With r2SCAN+rVV10, we obtain for an orthorhombic CaNb2O4 (010)/hexagonal molybdenum diselenide (0001) junction an ideal work of separation of 0.859 J/m², a shortest interfacial contact distance of 2.92 Å and an interface dipole (ID) of -1.90 eV.